Crystal & Symmetry & Functional & Result \\
\hline
Li2CuIBr2 & Cmc21 & r²SCAN+rVV10 & shortest Cu–Br distance 2.48 Å; shortest Li–Br distance 2.51 Å; shortest Cu–I distance 2.57 Å \\
Rb2HgU3S8 & Cm & r²SCAN+rVV10 & shortest U–S distance 2.59 Å; shortest Hg–S distance 2.97 Å; shortest Rb–S distance 3.25 Å \\